Calculations on Al4N2PAs [Cm] with MACE-MPA-0 (machine-learned potential) yield a ΔE$_{f}$ of -0.73 eV/atom.
Calculations on ordered Ru$_{2}$Si$_{0.5}$Ge$_{0.5}$ [Pmn2$_{1}$, No. 31] with r2SCAN meta-GGA yield a ΔE$_{f}$ of -0.24 eV/atom.
With r2SCAN-L, we obtain for As2 Co1 Mo1 [P6$_{3}$/mmc, No. 194] a ΔE$_{f}$ of -0.25 eV/atom.
With WC, we obtain for K1 O3 Ru1 [Pm$\bar{3}$m, No. 221] (remark: doubtful: it includes the strain energy of another functional's geometry) a ΔE$_{f}$ of -1.42 eV/atom.
With SevenNet-l3i5 (machine-learned potential), we obtain for Pb2 Se1 Te2 [Cmcm, No. 63] a ΔE$_{f}$ of -0.31 eV/atom.
Calculations on Cu1 In3 Sb2 Se2 [P$\bar{4}$m2, No. 115] with SG4 yield a ΔE$_{f}$ of -0.15 eV/atom.
With r2SCAN meta-GGA, we obtain for VPt2Al4 [R-3m] (remark: not the ground state) a ΔE$_{f}$ of -0.92 eV/atom.
Calculations on FeCoSn4 [I422] with PET-OMat-S (machine-learned potential) yield a ΔE$_{f}$ of -0.01 eV/atom.
With MS0, we obtain for Cs2ScRuO6 [Fm-3m] a ΔE$_{f}$ of -1.70 eV/atom.
With r2SCAN meta-GGA, we obtain for Fe7 Ni3 [C2/m, No. 12] (remark: doubtful: it includes the strain energy of another functional's geometry) a ΔE$_{f}$ of 0.02 eV/atom.
With PET-OMat-S (machine-learned potential), we obtain for Co2 Hf2 In1 Ir2 Zn1 [P$\bar{4}$m2, No. 115] a ΔE$_{f}$ of -0.48 eV/atom.
Calculations on LiAgGe2 [P-6m2] with optPBE-vdW yield a ΔE$_{f}$ of 0.44 eV/atom.
Calculations on Pb3GeS2SeTe [I4mm] with r2SCAN meta-GGA yield a ΔE$_{f}$ of -0.45 eV/atom.
With PET-MAD-S 1.6 (machine-learned potential), we obtain for Br2 Cl2 Mg1 Tl2 [I4/mmm, No. 139] a ΔE$_{f}$ of -1.55 eV/atom.
Calculations on As1 Cu1 Se4 [I$\bar{4}$, No. 82] with AM05 (remark: doubtful: it includes the strain energy of another functional's geometry) yield a ΔE$_{f}$ of 0.14 eV/atom.
Calculations on Ge2 Pb1 Se1 Te2 [I4/mmm, No. 139] with r2SCAN meta-GGA yield a ΔE$_{f}$ of -0.19 eV/atom.